{"formula": "amorphous SiO2 with 4.1 OH per 100 Å² of surface", "case": "bis(ethylcyclopentadienyl)ruthenium adsorbed on a full inhibitor layer of HCOOH (bound by HCOOH + OH* → CHO2* + H2O; 4.1 per nm²), A = 1.45 nm², P = 10 Pa", "xc": "transition-state theory on HSE06-D3(BJ)//r2SCAN+rVV10", "remark": "not checked against measurements; one patch of a glass that a learned potential made; the slab has a lower form; with estimated vibrations", "log₁₀ of the equilibrium fractional surface coverage of the undissociated molecule at 250 °C, reactions excluded": -6.7}
{"formula": "amorphous Si3N4 with surface densities of 4.3 NH2 and 4.3 NH per nm²", "case": "B2H6 adsorbed, A = 1.16 nm², P = 10 Pa", "xc": "transition-state theory on HSE06-D3(BJ)//r2SCAN+rVV10", "remark": "not checked against measurements; one patch of a glass that a learned potential made; the slab has a lower form", "log₁₀ of the equilibrium fractional surface coverage of the undissociated molecule at 250 °C, reactions excluded": -6.8}
{"formula": "clean Mo(110)", "case": "tricarbonyl(trimethylenemethane)ruthenium adsorbed on a full inhibitor layer of 3-hexyne (bound by hexyne → C6H9* + ½ H2; 3.3 per nm²), A = 1.54 nm², P = 10 Pa", "xc": "transition-state theory on r2SCAN+rVV10", "remark": "not checked against measurements; with estimated vibrations", "log₁₀ of the equilibrium fractional surface coverage of the undissociated molecule at 250 °C, reactions excluded": -9.6}
{"formula": "pristine (100) surface of TiN", "case": "bis(tert-butylimido)bis(dimethylamido)molybdenum adsorbed on a full inhibitor layer of aniline (bound by aniline → C6H6N* + ½ H2; 4.5 per nm²), less one molecule per cell,, A = 1.78 nm², P = 10 Pa", "xc": "transition-state theory on rev-vdW-DF2//r2SCAN+rVV10", "remark": "not checked against measurements; with estimated vibrations", "log₁₀ of the equilibrium fractional surface coverage of the undissociated molecule at 250 °C, reactions excluded": -10.6}
{"formula": "bare W(110)", "case": "butylphosphonic acid adsorbed, 1.13 nm² cell, gas at 10 Pa", "xc": "transition-state theory on rev-vdW-DF2//r2SCAN+rVV10", "remark": "this method missed its lab check on desorption", "log₁₀ of the equilibrium fractional surface coverage of the undissociated molecule at 250 °C, reactions excluded": 0.0}
{"formula": "clean Ru(0001)", "case": "RuO4 adsorbed on a full inhibitor layer of C6H6 (bound by C6H6 → C6H6*; 2.5 per nm²), less one molecule per cell,, A = 1.57 nm², P = 10 Pa", "xc": "transition-state theory on r2SCAN+rVV10", "remark": "not checked against measurements; with estimated vibrations", "log₁₀ of the equilibrium fractional surface coverage of the undissociated molecule at 250 °C, reactions excluded": 0.0}
{"formula": "amorphous Al2O3 with 7.2 OH per 100 Å² of surface", "case": "H2 adsorbed on a full inhibitor layer of CF3COOH (bound by CF3COOH + OH* → C2O2F3* + H2O; 3.6 per nm²), A = 1.11 nm², P = 10 Pa", "xc": "transition-state theory on HSE06-D3(BJ)//r2SCAN+rVV10", "remark": "r2SCAN+rVV10 missed its lab check on layers' densities and losses; one patch of a glass that a learned potential made; the slab has a lower form", "log₁₀ of the equilibrium fractional surface coverage of the undissociated molecule at 250 °C, reactions excluded": -8.0}
{"formula": "bare Cu(111)", "case": "MoF6 adsorbed, 0.88 nm² cell, gas at 10 Pa", "xc": "transition-state theory on r2SCAN+rVV10", "log₁₀ of the equilibrium fractional surface coverage of the undissociated molecule at 250 °C, reactions excluded": 0.0}